DFT results

compound & symmetry & functional & bulk elastic modulus [GPa] \\
\hline
Cd$_{3}$Be$_{2}$SSe$_{4}$ & R3m & SevenNet-l3i5 (machine-learned potential) & 48 \\
La$_{7}$Tl & Fm$\bar{3}$m & SevenNet-0 (machine-learned potential) & 28 \\
Te$_{2}$AsPSe & C2/m & PET-OMAD-S+D3(BJ) (machine-learned potential) & 56 \\
I4Br3F & Imm2 & rVV10 & 14 \\
ZrHf2CuN & P4/mmm & HSE06 & 164 \\
LiCa$_{2}$NS & P4/mmm & GGA-PBEsol & 68 \\
VPd$_{2}$Au & P4/mmm & LDA & 217 \\
Ba$_{2}$AuCu & Amm2 & GGA-PBEsol & 27 \\
Cu$_{2}$HgGeSTe$_{2}$Se & Cm & GGA-PBEsol & 61 \\
Mo$_{3}$CuAl$_{4}$ & P4/mmm & GGA-PBEsol & 175 \\
SrZrAg$_{2}$Zn$_{2}$ & P$\bar{3}$m1 & HSE06 & 57 \\
CaWO$_{3}$ & R$\bar{3}$c & GGA-PBEsol & 196 \\
Y$_{4}$Ga$_{2}$Al & R$\bar{3}$m & SevenNet-0 (machine-learned potential) & 54 \\
NbWMo$_{4}$ & Cmmm & GGA-PBEsol & 271 \\
NbWGeC$_{3}$ & P3m1 & PET-MAD-S 1.6 (machine-learned potential) & 191 \\
RbScGeBr$_{6}$ & P312 & PET-OMat-S (machine-learned potential) & 12 \\
TiAg$_{2}$ & P4/nmm & EAM (force field) & 98 \\
Be$_{2}$Cd$_{3}$SeS$_{4}$ & Cm & GGA-PBEsol & 69 \\
ZrPdAl & P6$_{3}$/mmc & PET-OMat-S (machine-learned potential) & 125 \\
Mg$_{2}$Cd$_{4}$SeS$_{3}$Te$_{2}$ & P1 & GGA-PBEsol & 50 \\
Hf2ZrSnSe6S2 & C2 & rVV10 & 35 \\
V$_{3}$Ir$_{5}$ & Amm2 & HSE06 & 334 \\
AlB$_{4}$P$_{5}$ & R3m & GGA-PBEsol & 131 \\
Rb$_{3}$AuI$_{4}$ & Cmmm & GGA-PBEsol & 7 \\
La$_{2}$Co$_{2}$GeSi & P4mm & GGA-PBEsol & 65 \\
TiVGe2Si2 & F222 & PET-MAD-S 1.6 (machine-learned potential) & 138 \\
Ir$_{2}$Bi$_{2}$SeS & P2$_{1}$ & PET-MAD-S 1.6 (machine-learned potential) & 129 \\
NbWSe$_{4}$ & Cm & rVV10 & 52 \\
Sc$_{3}$Ir$_{2}$Cu & P4/mmm & PET-OMAD-S (machine-learned potential) & 129 \\
Nb$_{6}$Cd$_{3}$Ag & Amm2 & GGA-PBEsol & 130 \\
La$_{2}$Co$_{4}$SbAs$_{3}$ & Amm2 & GGA-PBEsol & 115 \\
Zn$_{2}$Si$_{2}$P$_{2}$SbAs & P1 & GGA-PBEsol & 77 \\